r²SCAN run on Ga2B3As5 (R3m) finished: volume = 17.2 Å³/atom